Simulation summary

| crystal | case | theory | remark | H-O distance at the transition state (a bond that the reaction forms) [Å] | H-Si distance at the transition state (a bond that the reaction forms) [Å] | H-H distance at the transition state (a bond that the reaction breaks) [Å] | O-Si distance at the transition state (a bond that the reaction breaks) [Å] | lower bound on the transition state's imaginary frequency [cm-1] | zero-point correction to the transition-state energy (relative to the separated reactants) [eV] |
|---|---|---|---|---|---|---|---|---|---|
| methylated amorphous SiO2 (a model of SiOCH), with 2.8 Si-CH3 and 1.4 OH per nm² | reaction CHO2* + H2 → HCOOH + H* at a full inhibitor layer of HCOOH (bound by HCOOH + OH* → CHO2* + H2O; 1.4 per nm²), 1.45 nm² cell | r2SCAN+rVV10 | one patch of a glass that a learned potential made; the slab may have a lower form | 1.36 | 1.73 | 0.90 | 1.83 | 723 | 0.15 |